DFT results

rhombohedral Ti4TaRu3Cu2 (R3m, No. 160) | DFT-PBEsol (remark: without LO-TO splitting) | highest phonon wavenumber at q = 0 (without LO–TO splitting) 264 cm^-1